Crystal, Space group, Case, Functional, Remark, Result, measured
Sr₂TaNO₃, #63, -, r2SCAN, -, wavenumber of the lowest-lying optical phonon at the Brillouin zone centre (negative if imaginary) -62.17 cm^-1, -
ZrRu₂Ge, #123, -, GAM, -, second-order elastic constant C44 130.0 GPa; νH 0.251; polycrystalline P-wave velocity 5.980 km s⁻¹; aggregate shear-wave velocity VS 3.447 km s⁻¹; Debye temperature derived from elastic moduli 458.7 K, -
Cd₂Ag₃, #71, -, PET-OMat-S (machine-learned potential), -, wavenumber of the lowest-lying optical phonon at the Brillouin zone centre (negative if imaginary) 46.41 cm^-1, -
Sr₂PdPtAs₂, #7, -, HSE06, -, cell volume per atom 23.3 Å³/atom, -
K₂YBiTe₄, #10, -, r2SCAN, -, wavenumber of the lowest-lying optical phonon at the Brillouin zone centre (negative if imaginary) 40.00 cm^-1; mean electronic dielectric constant ε∞ 7.545; polarization-averaged long-wavelength refractive index 2.747, -
NaGaAs, #12, -3% equibiaxial strain in (001), HSE06, -, cell volume per atom 22.7 Å³/atom, -
Hf₂InN, #194, "(112̄0)-plane biaxial strain: +3%, cell clamped out of plane", HSE06, -, "N(E) within ~0.2 eV of EF 0.321 states/eV per atom; strain energy per atom 32.03 meV atom⁻¹; average in-plane normal stress (+ tensile, − compressive) 9.523 GPa", -
Sc₂SbAsO₆, #160, -, r2SCAN, -, electron effective mass 0.79 m_e, -
ZrRuAuZn, Pmmm, on the lattice of ZrRuRhZn, r²SCAN+rVV10, -, N(E) within ~0.2 eV of EF 0.703 states/eV per atom; average Fermi velocity 3.476 10⁵ m/s, -
In₂Ga₄AlP₇, #44, +1% [100] uniaxial strain, r2SCAN, -, wavenumber of the lowest-lying optical phonon at the Brillouin zone centre (negative if imaginary) 53.70 cm^-1; mean electronic dielectric constant ε∞ 9.207; polarization-averaged long-wavelength refractive index 3.034, -
Sn₂SSe, #12, -, PBEsol, -, ω_max(Γ) of the simulation cell 194.2 cm^-1, -
Y2Si2O7, P21/m, -, DD-RSH-CAM, -, calculated energy gap 9.15 eV, -
CaLa₂Au, #166, -, PBEsol, -, N(E) within ~0.2 eV of EF 1.231 states/eV per atom; average Fermi velocity 2.046 10⁵ m/s; G_VRH 8.19 GPa; polycrystalline Young's modulus (Hill) 21.86 GPa; second-order elastic constant C11 32.31 GPa; second-order elastic constant C12 11.78 GPa, -
RuAgCu₂, #25, -, LDA, -, cell volume per atom 13.0 Å³/atom, -
NbNi₈, #139, -, r2SCAN, -, E_form -0.10 eV atom⁻¹, -
VCu₃, #123, -, vdW-DF3-opt2, -, N(E) within ~0.4 eV of EF 0.693 states/eV per atom, -
Sr₂FeO₂F₂, #139, -, TM, -, total magnetic moment per atom 0.51 Bohr magnetons per atom, -
Ba₂AuP, #160, -, PET-OMAD-S (machine-learned potential), -, G_VRH 12.05 GPa; polycrystalline Young's modulus (Hill) 31.59 GPa; second-order elastic constant C11 43.30 GPa; second-order elastic constant C12 22.63 GPa; second-order elastic constant C13 20.42 GPa; second-order elastic constant C33 38.37 GPa, -
Al4NSb3, I-42m, +1.5% uniaxial strain along [110], HSE03+SOC, -, calculated lowest direct bandgap 0.622 eV; strain energy per atom 1.645 meV atom⁻¹; uniaxial stress (tension positive) 1.524 GPa, -
Mn₂InC₂, #65, -, PBEsol, not the ground state, "ρ_calc 7.416 g/cm^3; average nearest-neighbor distance 2.013 Å; lattice parameter along the a axis 2.615 Å; b-axis lattice constant 14.30 Å; lattice parameter c 2.978 Å; ⟨dNN⟩ (C site, 2-fold coordination) 1.526 Å", -
CoSbS₄, #12, lattice parameters set to CoAsS₄ values, LDA, -, calculated energy gap 0.48 eV, -
K2CdSnS4, I-42m, +1.5% biaxial strain in the (110) plane, r2SCAN, -, lattice parameter along the a axis 7.823 Å; lattice parameter c 6.864 Å; ρ_calc 3.460 g/cm^3; average nearest-neighbor distance 2.666 Å; shortest Cd–neighbor distance in the first coordination shell 2.609 Å; longest Cd–neighbour distance in the first coordination sphere 2.613 Å, "unstrained K2CdSnS4 (monoclinic): density = 3.209 g/cm³ (calculated from lattice parameters, X-ray)"
TaTiW₈, #2, -, r2SCAN, -, E_form -0.06 eV atom⁻¹, -
Al₂WO₆, #162, at a pressure of 5 GPa, r2SCAN, without LO-TO splitting, ω_max(Γ) 900 cm^-1, -